Computed values

formula & space group & functional & remark & highest optical phonon frequency at Γ [cm⁻¹] \\
\hline
PdZn$_2$ & P-3m1 & vdW-DF3-opt2 & without LO-TO splitting & 203 \\